{"formula": "zinc-blende GaP", "sg": "F-43m", "case": "Cd on Ga's site next to Zn on Ga's site, charge -1, spin 1/2, about Cs symmetry, nucleus: P with 3 Ga at 2.33 to 2.35 Å and 1 Cd at 2.51 Å, 4.07 Å from the atom with the most spin", "xc": "hybrid DFT (HSE06)", "remark": "the isotropic part lacks core polarization", "principal ³¹P hyperfine value (smallest in size) [MHz]": 8.08, "principal ³¹P hyperfine value (middle in size) [MHz]": 9.20, "principal ³¹P hyperfine value (largest in size) [MHz]": 113}